The V_{Ni}^0 defect (next to 8 Co, 2 Mn and 2 Ni) in Ni3Co4Mn [P-4m2, No. 115] (32 atoms per supercell, pure elements as reference) was studied in PBEsol, where its E_form equals 2.06 eV.
Within rVV10, the (001) surface of CaC2 [I4/mmm] (15.8 Å film) is found to have an EA of 4.72 eV.
P substituting for Se in a sheet of In2SeS (1 in 9) was studied in PBEsol, where its computed maximum bandgap in the neighbourhood of the Fermi energy equals 1.072 eV and its computed gap between the highest occupied and lowest unoccupied levels equals 0.245 eV.
A (010)-oriented surface of AlGaInAs3 [Imm2, No. 44] (4.2 Å slab) was studied in PBE, where its ionization potential (IP) equals 5.21 eV.
A two-dimensional (2D) nanosheet of niobium(IV) sulfide (NbS2) was studied in LDA, where its work function φ equals 5.58 eV.
A (11-20)-oriented surface of NbTaC [P3m1, No. 156] (7.8 Å slab) was studied in PBE, where its electronic density of states near the Fermi level (within about 0.2 eV) equals 0.634 states/eV per atom.
AlInO3 [R32, No. 155] was studied in MACE-MPA-0+D3(BJ) (machine-learned potential), where its heat of formation equals -2.44 eV atom⁻¹.
The (100) surface of Pb3SSeTe [I4mm] (4.4 Å film) was studied in HSE06, where its ionization potential (IP) equals 5.19 eV.
Within PBEsol0, NbScBa2O6 [P4/mmm, No. 123] is found to have a computed bandgap energy of 2.53 eV.
A (10-10)-oriented surface of WZ gallium monoarsenide (3.5 Å slab) was studied in PBE0@PBE, where its ionization potential (IP) equals 6.03 eV. When GaAs (F-43m) is measured, the ionisation energy is 5.4 eV (clean surface prepared in UHV, approximate).
rock-salt InSe [Fm-3m] was studied in PBE, where its V/N equals 25.8 Å³ per atom.
Within EAM (force field), MoWTa [Fmm2, No. 42] is found to have a V/N of 16.4 Å³ per atom.
The Bi_{Te} defect (site 3 of 3) in ordered MoSe0.5Te1.5 [P3m1, No. 156] (substitution level 1/12) was studied in LDA (remark: doubtful: it includes the strain energy of another functional's geometry), where its energy of substitution equals 1.35 eV.
The V_{Mn}^0 defect in MnCuSb [I-4m2, No. 119] (periodic cell with 24 atoms) was studied in r²SCAN, where its electronic density of states near the Fermi level (within about 0.4 eV) equals 0.254 states/eV per atom, its spin polarisation in the vicinity of the Fermi level equals 6.45 %, its total magnetic moment per cell equals 4.303 Bohr magnetons and its largest local spin magnetic moment μ_spin equals 4.106 Bohr magnetons.
A (100)-oriented surface of NaAs [P2_12_12_1, No. 19] (14.8 Å slab) was studied in HSE03 (remark: doubtful: the gap is so narrow that the bands may be crossed or inverted), where its computed bandgap energy equals 0.09 eV.
ordered MgSn0.5Si0.5O3 [R3, No. 146] was studied in PBE, where its E_mix (ref. MgSiO3 and MgSnO3, both R-3) equals 34.91 meV per atom.